DFT results

compound, symmetry, method, optical absorption per unit volume of a small spherical particle in water between 400 and 700 nm [μm²/μm³], optical absorption per unit volume of a small spherical particle in water between 700 and 1350 nm [μm²/μm³]
Ca2Ni2Sn, C2/c, DFT (r2SCAN), 23, 5.9
InLaSn2, P4/mmm, DFT (r2SCAN), 15, 2.7
Nb2S6W, C2/m, r²SCAN+rVV10, 17, 4.7
Ga8Ir3Lu3, Immm, DFT (r2SCAN), 12, 5.8